Computed values

compound & case & theory & remark & O K-edge XANES onset shift (same atom, with defect minus without) [eV] & defect-induced shift of the same atom's O K-edge absorption centroid [eV] \\
\hline
InGaZnO$_4$ in a low-density amorphous state at 5.53 g/cm³ & O atom (neighbours Ga at 1.85 Å (which has 4 O), Zn at 1.92 Å (4 O), In at 2.14 Å (5 O), Zn at 2.42 Å (3 O); 2.54 Å from the defect) at an O vacancy (charge 0; the missing O was bonded to 1 Ga and 2 Zn; nearest metals Zn at 1.7 Å, Ga at 1.9 Å, Zn at 2.5 Å, Zn at 3.3 Å and Ga at 3.8 Å) & r²SCAN with a full core hole & such values missed their lab check; a learned potential made the glass; it may ionize in a larger cell & -0.05 & -0.06 \\
amorphous InGaZnO_x (In/Ga/Zn molar ratio 5/1/6) & O atom (neighbours Ga at 1.86 Å (which has 4 O), Zn at 1.96 Å (4 O), In at 2.15 Å (5 O), Zn at 2.29 Å (4 O); 2.83 Å from the defect) at an O vacancy (charge +2; the missing O was bonded to 1 In, 1 Ga and 2 Zn; nearest metals In at 2.2 Å, Zn at 2.6 Å, Zn at 2.8 Å, Ga at 2.9 Å and Zn at 3.0 Å) & r²SCAN with half a core hole & such values missed their lab check; a learned potential made the glass; the structure isn't a minimum in HSE06 & -1.02 & -0.04 \\
amorphous InGaZnO_x (In/Ga/Zn molar ratio 1/3/6) & O atom (neighbours Zn at 1.90 Å (which has 4 O), Zn at 1.91 Å (4 O), In at 2.00 Å (4 O); 3.73 Å from the defect) at an O vacancy (charge +2; the missing O was bonded to 1 Ga and 2 Zn; nearest metals Ga at 1.8 Å, Zn at 2.6 Å, Zn at 3.0 Å, Zn at 3.3 Å and Zn at 3.5 Å) & r²SCAN with half a core hole & such values missed their lab check; a learned potential made the glass; includes a lasting rearrangement of the glass & -0.93 & 0.27 \\
amorphous In-Ga oxide (In:Ga = 3:1) & O atom (neighbours In at 2.14 Å (which has 5 O), In at 2.18 Å (6 O), In at 2.29 Å (4 O), In at 2.34 Å (6 O); 2.76 Å from the defect) at an O vacancy (charge 0; the missing O was bonded to 3 In; nearest metals In at 1.7 Å, In at 2.0 Å, In at 2.1 Å, In at 3.7 Å and In at 3.7 Å) & r²SCAN with half a core hole & such values missed their lab check; a learned potential made the glass; the structure isn't a minimum in HSE06; it may ionize in a larger cell & -0.20 & -0.13 \\